Within GGA-PBE, dipotassium diselenide in P-62m is found to have a volume of 35.8 Å³/atom.

Li3Mn2NiAs3 in P4/nmm was studied in PBE with spin-orbit coupling in second variation, where its anisotropy constant K in PBE equals 0.51 MJ/m³, its anisotropy energy per magnetic atom in PBE equals 0.236 meV and its orbital moment of the most magnetic atom in PBE equals 0.023 μB.

cesium hexachloroniobate(V) in F-43m was studied in GGA-PBE, where its theoretical band gap equals 2.34 eV.

Within r²SCAN, TlMnSe2 in I-4m2 is found to have a theoretical band gap of 0.00 eV.

Within r²SCAN+U fit to orders, Monte Carlo, NaMnCl4 in R-3 (transition: Curie) is found to have a Curie temperature by the fit to orders of 81 K.

Co2O3 in P-1 was studied in r²SCAN+U, where its volume equals 9.2 Å³/atom.

Within r²SCAN+U, LiCo2CrO4 in P-1 is found to have a largest atomic moment of 2.62 μB, a magnetisation of 0.95 T and a lead of parallel spins over the best other order of -28 meV per magnetic atom.

Within r²SCAN, Sr2BN2(N3) in C2/m is found to have a density of 2.94 g/cm³ and a cohesive energy of 5.01 eV/atom.

Rb2CoF4 in I4/mmm was studied in r²SCAN+U, where its largest atomic moment equals 2.63 μB, its magnetisation equals 0.00 T and its lead of parallel spins over the best other order equals -31 meV per magnetic atom.

Within the learned potential PET-MAD, at its own relaxed structure and not DFT's, Ta2W6HgSb in P4/nmm is found to have a volume, as a learned potential alone relaxes it of 18.55 Å³ per atom, a formation energy, as a learned potential alone relaxes it of -0.004 eV per atom and an energy above rivals, as a learned potential alone relaxes it of 64 meV per atom.

FeCo2Ge6 in P-3m1 was studied in r²SCAN, where its volume equals 15.1 Å³/atom.

Within r²SCAN+rVV10, demicheleite-(Br) (bismuth sulfobromide) is found to have a net magnetic moment of 0.00 μB/atom.

nitinol austenite was studied in the RPA on formation and cohesion (on PBE's orbitals), where its formation energy by the RPA equals -0.34 eV per atom and its cohesive energy by the RPA equals 4.54 eV per atom. Experiment gives it a formation enthalpy of -15.9 kcal/mol, or -0.345 eV/atom (CsCl type, 298 K).

Within GGA-PBE, CsAlSbCl7 in Cc is found to have a formation energy of -1.48 eV/atom.

Within r²SCAN+rVV10, Ca4Sb3 in I-43d is found to have a volume of 29.9 Å³/atom.

Within r²SCAN+U, SrCdMn2O6 in C222_1 is found to have a net magnetic moment of 0.00 μB/atom.